First-principles data

PET-OMat-S (machine-learned potential) run on Zr2TiV3O2 (#44) (remark: doubtful: the cell and its end members may not have kept one structure) finished: ZrTi2O–ZrV2O mixing energy (Cmmm endmembers as reference) = -14.20 meV per atom